Compound, Case, Theory, Remark, Result
"one H₂ molecule on free-standing single-layer graphene with one N-substituted nanopore (six C atoms of one ring removed, 6 edge C → N)", -, transition-state theory on r²SCAN+rVV10, "not checked against measurements; the molecule can also react with the sheet; rough, by a factor of ten or more; no tunnelling", "log10 of the permeation rate per pore in s⁻¹ from the gas at 1 bar and 25 °C 4.8; per-pore permeation prefactor as log₁₀(A/s⁻¹), from the free gas at 25 °C and 1 bar 6.6; log10 of the permeation rate per pore in s⁻¹ from the gas at 1 bar and 400 °C 6.6; per-pore permeation prefactor as log₁₀(A/s⁻¹), from the free gas at 400 °C and 1 bar 7.3"
one neon atom on defect-free free-standing single-layer hexagonal BN, -, transition-state theory on r²SCAN+rVV10, "not checked against measurements; bonds of the sheet break open; rough, by a factor of ten or more; no tunnelling", "log10 of the permeation rate per pore in s⁻¹ from the gas at 1 bar and 25 °C -197.4; per-pore permeation prefactor as log₁₀(A/s⁻¹), from the free gas at 25 °C and 1 bar 5.3; log10 of the permeation rate per pore in s⁻¹ from the gas at 1 bar and 400 °C -84.1; per-pore permeation prefactor as log₁₀(A/s⁻¹), from the free gas at 400 °C and 1 bar 5.6"
one Ne atom on free-standing monolayer 1T-HfS2 with one S vacancy in the upper face, -, transition-state theory on rev-vdW-DF2 on r²SCAN+rVV10 geometries, "not checked against measurements; rough, by a factor of ten or more; no tunnelling", log10 of the permeation rate per pore in s⁻¹ from the gas at 1 bar and 25 °C -53.4; log10 of the permeation rate per pore in s⁻¹ from the gas at 1 bar and 400 °C -20.3
one Ar atom on free-standing graphene with a single C vacancy, -, transition-state theory on r²SCAN+rVV10, "not checked against measurements; rough, by a factor of ten or more; no tunnelling", "log10 of the permeation rate per pore in s⁻¹ from the gas at 1 bar and 25 °C -147.8; per-pore permeation prefactor as log₁₀(A/s⁻¹), from the free gas at 25 °C and 1 bar 5.5; log10 of the permeation rate per pore in s⁻¹ from the gas at 1 bar and 400 °C -62.2; per-pore permeation prefactor as log₁₀(A/s⁻¹), from the free gas at 400 °C and 1 bar 5.7"
one HCl molecule on free-standing monolayer h-BN with a ten-atom hole (two fused rings) whose 8 rim atoms each carry one H, "the relaxed defect's two sides differ, and one is called the upper", transition-state theory on rev-vdW-DF2 on r²SCAN+rVV10 geometries, "not checked against measurements; rough, by a factor of ten or more; no tunnelling", log10 of the permeation rate per pore in s⁻¹ from the gas at 1 bar and 25 °C 2.9; log10 of the permeation rate per pore in s⁻¹ from the gas at 1 bar and 400 °C 4.5
one He atom on free-standing monolayer h-BN with a single N vacancy, "the relaxed defect's two sides differ, and one is called the upper", transition-state theory on HSE06-D3(BJ) on r²SCAN+rVV10 geometries, "not checked against measurements; rough, by a factor of ten or more; no tunnelling", log10 of the permeation rate per pore in s⁻¹ from the gas at 1 bar and 25 °C -55.7; log10 of the permeation rate per pore in s⁻¹ from the gas at 1 bar and 400 °C -20.9
one He atom on free-standing graphene with a ten-atom hole (two fused rings) whose 8 rim atoms each carry one H, -, transition-state theory on r²SCAN+rVV10, "not checked against measurements; rough, by a factor of ten or more; no tunnelling", "log10 of the permeation rate per pore in s⁻¹ from the gas at 1 bar and 25 °C 6.0; per-pore permeation prefactor as log₁₀(A/s⁻¹), from the free gas at 25 °C and 1 bar 7.4; log10 of the permeation rate per pore in s⁻¹ from the gas at 1 bar and 400 °C 7.0; per-pore permeation prefactor as log₁₀(A/s⁻¹), from the free gas at 400 °C and 1 bar 7.6"
single Kr atom on freestanding graphene with a pore formed by removing one C₆ ring and replacing the 6 edge atoms with N, -, transition-state theory on r²SCAN+rVV10, "not checked against measurements; rough, by a factor of ten or more; no tunnelling", "log10 of the permeation rate per pore in s⁻¹ from the gas at 1 bar and 25 °C -13.9; per-pore permeation prefactor as log₁₀(A/s⁻¹), from the free gas at 25 °C and 1 bar 5.5; log10 of the permeation rate per pore in s⁻¹ from the gas at 1 bar and 400 °C -2.9; per-pore permeation prefactor as log₁₀(A/s⁻¹), from the free gas at 400 °C and 1 bar 5.7"